Computed values

[scalar-relativistic r2SCAN] magnesium–titanium neutral-atom pair in isolation, lowest-lying state found, unrestricted orbitals: expectation value of S² (0.15 Å apart) = 2.01, expectation value of S² (0.2 Å apart) = 2.00, expectation value of S² (0.25 Å apart) = 2.00, expectation value of S² (0.3 Å apart) = 2.00, expectation value of S² (0.35 Å apart) = 2.00, expectation value of S² (0.4 Å apart) = 0.00